Calculations on a neutral Ni vacancy (V_Ni) (next to 10 Fe and 2 Ni) in Fe5Ni3 in Cmmm, no. 65 (32 atoms/cell) with DFT (PBEsol) yield an average outward displacement of the defect's nearest neighbors of -0.029 Å and a max. displacement of host atoms of 0.094 Å.
Calculations on ScZrZn2(1 1 0) surface in P4/mmm, no. 123 (d_slab = 11.5 Å) with hybrid DFT (HSE06) yield a calculated band gap of 0.0 eV.
Calculations on TaAl(11-20) surface in P6_3/mmc, no. 194 (d_slab = 8.7 Å) with EAM (force field) yield a surface energy per unit area of 1.6 J m⁻².
Calculations on the (11-20) surface of Sc3C in R-3m (4.9 Å film) with DFT (PBEsol) yield a surface energy per unit area of 1.6 J m⁻².
With DFT (PBEsol), we obtain for Hf2MnRh in P4/mmm, no. 123 an electronic DOS in a window of about ±0.4 eV centered on the Fermi energy of 0.464 states/eV per atom.
Calculations on V2CGe(11-20) surface in P6_3/mmc, no. 194 (d_slab = 7.4 Å) with hybrid DFT (HSE06) yield a work function Φ of 4.1 eV.
With HSE12, we obtain for Ta3Nb4CN6 in I4mm, no. 107 an electronic DOS in a window of about ±0.4 eV centered on the Fermi energy of 0.319 states/eV per atom.
Calculations on Hf4TiN5(1 0 0) surface in I4/m, no. 87 (d_slab = 7.0 Å) with DFT (PBEsol) yield a surface energy per unit area of 2.2 J m⁻².
Calculations on a Pb atom occupying an As lattice site (Pb_As) (site 2 of 3) in Sr2PtCu3As4 in P-4m2, no. 115 (dopant: Pb, 6.25%) with rev-vdW-DF2 yield an electronic DOS in a window of about ±0.4 eV centered on the Fermi energy of 0.376 states/eV per atom.
Calculations on MgY2Rh3 in P-3m1 with DFT (PBEsol) yield an electronic DOS in a window of about ±0.4 eV centered on the Fermi energy of 0.351 states/eV per atom, a Voigt–Reuss–Hill shear modulus of 47.73 GPa, a Young's modulus (Voigt–Reuss–Hill average) of 126.6 GPa, an elastic modulus C11 of 186.1 GPa, an elastic modulus C12 of 91.33 GPa and an elastic modulus C13 of 87.89 GPa.
With PBEsol+DMFT, we obtain for Ti3C2N(0 1 0) surface in Immm, no. 71 (d_slab = 4.3 Å) a calculated band gap of 0.0 eV.
Calculations on a freestanding sheet of HfTiTe4 in P2/m, no. 10 (thickness 1 layer) with HSE06+D3(BJ) (remark: doubtful: it includes the strain energy of another functional's geometry) yield an E_f of -0.7 eV/atom.
With HLE17, we obtain for Ta3B2 in P4/mbm, no. 127 an electronic DOS in a window of about ±0.4 eV centered on the Fermi energy of 0.301 states/eV per atom.
With DFT-LDA, we obtain for a B atom occupying a Ge lattice site (B_Ge) in germanium ditelluride (GeTe2) in I-42d, no. 122 (1 in every 16 substituted) (remark: doubtful: it includes the strain energy of another functional's geometry) a substitution energy of 0.7 eV.
Calculations on a P atom occupying a F lattice site (P_F) in Sr5Pb3F in Fmmm, no. 69 (1 in every 4 substituted) with hybrid DFT (HSE06) (remark: doubtful: a label or description may not fit the structure that was computed) yield an electronic DOS in a window of about ±0.4 eV centered on the Fermi energy of 0.448 states/eV per atom.
Calculations on a neutral Ge interstitial in ZrGe2Si3N8 in Cc (28-atom cell, from the pure elements) with hybrid DFT (HSE06) yield a ΔEf of 3.7 eV.